Within HSE06 on r²SCAN geometries, a Ga atom (bonded to 4 O at 1.82 to 1.92 Å) (the higher in coupling of 2 such) in a-InGaO (In:Ga = 1:2) (non-defective cell, melt-quench realization 6) (remark: such values missed their lab check; a learned potential made the glass) is found to have a quadrupole interaction constant C_Q of the ⁷¹Ga nucleus of 22.9 MHz. Within HSE06 on r²SCAN geometries, a Ga atom (neighbours O at 1.85, 1.90 and 1.92 Å; H at 1.53 Å; nearest metal Zn at 2.90 Å; 1.53 Å from the defect) at an O vacancy holding two H (charge +2; as one H on metal and a hydroxyl; the missing O was bonded to 3 Ga; nearest metals Ga at 1.6 Å, Ga at 2.6 Å, Ga at 3.0 Å, Ga at 3.3 Å and Ga at 3.3 Å) in a-GaZnO (Ga:Zn = 5:1) (remark: such values missed their lab check; a learned potential made the glass) is found to have a quadrupole interaction constant C_Q of the ⁷¹Ga nucleus of -34.5 MHz and a ηQ of 0.54. A Ga atom (bonded to 5 O; 3.12 Å from the defect) at interstitial H (charge -1; as H on metal; nearest metals Ga at 1.6 Å, Ga at 1.7 Å, Ga at 2.7 Å, Ga at 3.1 Å and Ga at 3.1 Å) in a-InGaO (In:Ga = 1:5) was studied in HSE06 on r²SCAN geometries (remark: such values missed their lab check; a learned potential made the glass; usually not the lowest form at this charge), where its quadrupole interaction constant C_Q of the ⁷¹Ga nucleus equals -14.8 MHz. Within LAK on r²SCAN geometries, a Ga atom (bonded to 5 O; to 4 O without the defect; 3.75 Å from the defect) at an O vacancy (charge +2; the missing O was bonded to 2 Ga and 1 Zn; nearest metals Ga at 1.9 Å, Ga at 2.0 Å, Zn at 2.0 Å, Zn at 3.2 Å and Ga at 3.3 Å) in amorphous Ga-Zn oxide (Ga:Zn = 2:1) (remark: such values missed their lab check; a learned potential made the glass; includes a lasting rearrangement of the glass; the sign means little, as η is near 1) is found to have a quadrupole interaction constant C_Q of the ⁷¹Ga nucleus of 13.6 MHz.